| compound | case | method | remark | result |
|---|---|---|---|---|
| amorphous SiO2 with 4.1 OH per nm² | Ga atom (in C2H5Ga; bonded to C, and to 2 O of the surface) of the adsorbed product of the step O-H* + O-GaEt2* → (O)2GaEt* + C2H6 (earlier: GaEt3 binds at O-H and loses Et as C2H6), coverage 0.69 per nm² | r²SCAN+rVV10 | one small patch, and a learned potential made the glass; the surface is metastable, as it has a lower form; the product may have lower forms | length of the Ga–C bond 1.93 angstrom; minimum Ga–O bond distance to the substrate 1.79 angstrom; maximum bond length r_max(Ga–O_surf) 1.80 angstrom; height relative to the topmost heavy atom of the surface before adsorption 0.1 angstrom |
| amorphous InGaZnO4 surface at a coverage of 6.9 OH per nm² | Ga atom (in CH4GaO; bonded to C and O, and to 2 O of the surface) of the adsorbed product of the step O-GaMe2* + H2O → O-GaMe(OH)* + CH4 (earlier: GaMe3 binds at O-H and loses Me as CH4), coverage 0.86 per nm² | r²SCAN+rVV10 | one small patch, and a learned potential made the glass; the surface is metastable, as it has a lower form; the product may have lower forms | length of the Ga–C bond 1.93 angstrom; length of the Ga–O bond 1.99 angstrom; minimum Ga–O bond distance to the substrate 1.84 angstrom; maximum bond length r_max(Ga–O_surf) 1.87 angstrom; height relative to the topmost heavy atom of the surface before adsorption 0.8 angstrom |